Calculated properties

At the HSE06 level, Co on Ga's site in wurtzite GaN (P63mc) (charge +1, spin 5/2, about C3v symmetry, nucleus: Ga with 4 N at 1.94 to 1.96 Å, 5.2 Å from the atom with the most spin) shows a quadrupole coupling eQVzz/h of ⁶⁹Ga of 5.65 MHz, a field-gradient asymmetry η of 0.00, a net spin on the atom (in its Voronoi cell) of -0.001 electrons and a net p spin on the atom (in its PAW sphere) of -0.001 electrons.
According to r2SCAN on HSE06 geometries, Mg at the Ga position neighboring Ge at the Ga position (MgGa–GeGa) in β-Ga2O3 (charge +1, spin 1/2, on the Ga site with 4 O at a mean 1.84 Å and the Ga site with 6 O at a mean 2.00 Å, about C1 symmetry, nucleus: Ga with 4 O at 1.82 to 1.91 Å, 3.27 Å from the atom with the most spin) (remark: the sign means little, as η is near 1) has a quadrupole coupling eQVzz/h of ⁶⁹Ga of 24.7 MHz.